Computed values

## ScBi3Sb2Se9 (space group P3m1)
r2SCAN+D3(BJ) results
V/N: 27.5 Å3/atom